First-principles data

1. Al3PAsSb [Cm]: DFT (PBEsol) cell volume per atom 24 Å³ per atom
2. Cs2O8IBr [I-4m2]: DFT (r2SCAN) cell volume per atom 21 Å³ per atom
3. CHf2In MAX phase, at 12 gigapascals: TPSS cell volume per atom 16 Å³ per atom
4. AlB5N6 [P3m1], +0.75% equibiaxial strain in (0001): PET-OMAD-S (machine-learned potential) cell volume per atom 7 Å³ per atom
5. Ge4VW [C2/m]: HISS cell volume per atom 14 Å³ per atom
6. Al2ScSn [P4/mmm]: rSCAN cell volume per atom 19 Å³ per atom
7. GeMgSb2 [I-42d]: DFT (r2SCAN) cell volume per atom 31 Å³ per atom
8. CuHfRh2 [P4/mmm]: PET-OMat-S (machine-learned potential) cell volume per atom 15 Å³ per atom
9. La3LuO6 [P3m1], uniaxial strain ∥ [0001]: +3.6%: r²SCAN+D3(BJ) cell volume per atom 16 Å³ per atom
10. CrNb3V2 [Cmmm], +3.6% equibiaxial strain in (001): rMS-RPBEl (remark: doubtful: it relaxed to a cell whose proportions differ from the given one's by over 8%) cell volume per atom 16 Å³ per atom
11. SSeSn4Te2 [Pmm2]: PET-MAD-S 1.6 (machine-learned potential) cell volume per atom 30 Å³ per atom
12. half-Heusler HfIrSb: DFT-LDA cell volume per atom 20 Å³ per atom
13. Au2NiPdSn8 [I4/mmm]: hybrid DFT (HSE06) cell volume per atom 23 Å³ per atom
14. AlBN2 [P-4m2], at 2.5 gigapascals: LAK cell volume per atom 8 Å³ per atom
15. ScCu4Ga [F-43m]: r²SCAN+rVV10 cell volume per atom 13 Å³ per atom
16. ordered AlSb0.25As0.75 [P21]: DFT (r2SCAN) cell volume per atom 23 Å³ per atom